Computed values

## tetragonal AlAg (P4/mmm), (100) face, 4.3 Å thick film
EAM (force field) results
surface energy per unit area: 1.14 J/m2

## hexagonal Hf3N (P6322), (11-20) face, 8.3 Å thick film
r²SCAN results
E_vac − E_F: 3.41 eV

## tetragonal Sn3InSe4 (P4/mmm)
r²SCAN results
unit-cell edge length a: 4.223 Å
unit-cell parameter c: 12.03 Å
calculated density: 6.093 g cm⁻³
average nearest-neighbour interatomic distance: 2.986 Å
shortest nearest-neighbor distance: 2.986 Å

## Cd2STe (R3m), (11-20) surface, 6.5 Å film
WC results
remark: doubtful: it includes the strain energy of another functional's geometry
surface energy per unit area: 0.29 J/m2